Simulation summary

[DFT-r2SCAN] Mo2C (space group #60), Hf diffusing by the vacancy mechanism, replacing molybdenum, paired with a molybdenum vacancy, with a < c < b: q_Bader(Hf) at the transition state = 1.67 e, m_Hf at the TS = 0 μ_B, transition-state relaxation volume = 1.7 Å³, shortest Hf–C separation in the transition-state geometry = 2.17 Å
[r²SCAN on r²SCAN+rVV10 geometries] clean monoclinic HfO2(001) surface, surface Hf atom (bonded to 4 O, and to N of the adsorbate; 0.8 Å below the adsorbate-free surface's top heavy atom) beside reacted SiMe3(NHSiMe3) (split into C3H10NSi (on Hf) and C3H9Si (on O)), adsorbed at an areal density of 0.95/nm² (remark: the surface is metastable, as it has a lower form; other products may be lower): Hf Bader charge (ground state) = 2.54 e, QTAIM charge of Hf in the presence of the core hole, including the hole's charge = 2.65 e
[DFT-r2SCAN] β-Si3N4, O interstitial complexed with Hf on the Si site (O_i–Hf_Si), charge 0, atom: Hf with 5 N at 1.99 to 2.77 Å and 1 O at 2.03 Å, part of the defect: net Bader charge on Hf in the ground state = 2.33 e
[DFT-r2SCAN] Hf on Ru's site in amorphous Ru72B28, mean over sites (remark: a learned potential made the glass): atoms-in-molecules (AIM) charge on Hf = 1.67 e, Bader region volume of the Hf atom = 11.4 Å³, magnetic moment on Hf = 0 μ_B, nearest-neighbour distance from Hf = 2.43 Å
[r²SCAN on r²SCAN+rVV10 geometries] a-Ta2O5 with OH coverage of 4.7 nm⁻², Hf atom (in C8H26HfN4; bonded to 4 N, and to 2 O of the surface) of reacted Hf(NMe2)4 (turned into C8H26HfN4 (with H2 from the slab, on O)), adsorbed at an areal density of 0.79/nm² (remark: one small patch, and a learned potential made the glass; the surface is metastable, as it has a lower form; other products may be lower): Hf Bader charge (ground state) = 2.49 e, QTAIM charge of Hf in the presence of the core hole, including the hole's charge = 2.52 e, Bader electron gain ΔN of the adsorbate in response to core ionization (overestimates the transferred charge) = 0.23
[DFT-r2SCAN] ordered Hf0.5Zr0.5O2 (space group #7), H interstitial complexed with La on the Zr site (H_i–La_Zr), polar orthorhombic phase, Hf and Zr in alternate (001) planes, charge -2, atom: Hf with 7 O at 2.01 to 2.26 Å and 1 H at 2.04 Å, 2.0 Å from the defect: net Bader charge on Hf in the ground state = 2.59 e, change in Hf Bader charge relative to the perfect crystal = -0.07 e
[DFT-r2SCAN] W (space group #229), Hf on a lattice site (Hf_W): partial charge on hafnium from Bader analysis = 1.30 e, magnetic moment on the Hf atom = 0 μ_B, trace of the relaxation volume tensor = 3.9 Å³, closest Hf-W contact = 2.79 Å
[r²SCAN on r²SCAN+rVV10 geometries] H–Ge(111) (one Ge–H bond per top-layer atom), Hf atom (in C6H18HfN3; bonded to 3 N, and to Ge of the surface) of the adsorbed product of the step Ge-H* + Hf(NMe2)4 → Ge-Hf(NMe2)3* + HNMe2, adsorbed at an areal density of 0.80/nm² (remark: the product may have lower forms): Hf Bader charge (ground state) = 2.15 e
[DFT-r2SCAN] orthorhombic Hf0.5Zr0.5O2 thin film between (111)-oriented TiN electrodes, with 5.6 additional oxygen atoms per square nanometer, Hf atom (bonded to 5 O at 2.03 to 2.17 Å and 1 F at 2.15 Å; bonded to the added F; 3.0 Å into the orthorhombic Hf0.5Zr0.5O2 from the electrode's outer plane that the polarization points towards) at interstitial F (2.4 Å into the orthorhombic Hf0.5Zr0.5O2 from the electrode's outer plane that the polarization points towards) in a stack (remark: one small model of the interface; the oxide has a head-to-head domain wall): Hf Bader charge (ground state) = 2.49 e, screening charge (electrons gained) on the core-hole atom in bands within roughly 1 eV of EF = 0.53
[r²SCAN on r²SCAN+rVV10 geometries] bare (111)-oriented aluminum surface, Hf atom (bonded to 3 N and 5 C) of intact adsorbed HfCp(NMe2)3, adsorbed at an areal density of 0.91/nm²: Hf Bader charge (ground state) = 2.27 e
[DFT-r2SCAN] V2N (space group #162), Hf diffusing by the vacancy mechanism, replacing vanadium, with a vanadium-site vacancy as its partner: net atomic charge of Hf from Bader analysis, lowest-energy state = 1.37 e, local magnetic moment on Hf in the most stable configuration = 0 μ_B, relaxation volume Ω_rel of the lowest-energy state = 4.1 Å³, nearest hafnium-nitrogen separation in the lowest-energy state = 2.06 Å
[DFT-r2SCAN] Ni3Si (space group #221), Hf on the Si site (Hf_Si): partial charge on hafnium from Bader analysis = 1.56 e, magnetic moment on the Hf atom = 0.02 μ_B, trace of the relaxation volume tensor = 9.0 Å³, closest Hf-Ni contact = 2.54 Å
[r²SCAN+rVV10] one Hf atom on a substrate-free 1T-HfSe2 single layer with an isolated Se vacancy in the upper atomic plane of Se, adsorption site on approach from below: atoms-in-molecules (AIM) charge on Hf = 1.05 e, Hirshfeld magnetic moment of Hf = 0.00 μ_B, M_tot = 0.0 μ_B, shortest hafnium–selenium distance = 2.50 Å, closest Hf-Hf contact = 3.06 Å
[DFT-r2SCAN] HfSiO4 (space group #141), Al on the Si site complexed with Al on the Si site (Al_Si–Al_Si), charge state 0: Bader charge of one Hf atom 3.0 Å from the defect center = 2.69 e, O Bader charge averaged over 2 atoms located 3.4 Å from the center of the defect = -1.44 e, Bader charge of one Hf atom 4.0 Å from the defect center = 2.73 e, Bader charge of one O atom 4.1 Å from the defect center = -1.48 e, Bader charge of one O atom 4.2 Å from the defect center = -1.48 e, Bader charge of one Hf atom 4.3 Å from the defect center = 2.71 e
[r²SCAN on r²SCAN+rVV10 geometries] hydroxyl-covered wurtzite-type ZnO(0001) bearing 5.6 bridge-bonded OH groups per square nanometer, Hf atom (bonded to 4 Cl, and to O of the surface) of intact adsorbed HfCl4, adsorbed at an areal density of 0.92/nm² (remark: the slab has an unscreened polarization field; a bond of the surface opens): Hf Bader charge (ground state) = 2.38 e
[r²SCAN on r²SCAN+rVV10 geometries] H/Ru(0001) (1 ML, fcc hollow), Hf atom (in C16H41HfN4, which has no bond to the surface; bonded to 4 N) of reacted Hf(NEt2)4 (turned into C16H41HfN4 (with H from the slab, with no bond to the surface)), adsorbed at an areal density of 0.63/nm² (remark: other products may be lower): Hf Bader charge (ground state) = 2.29 e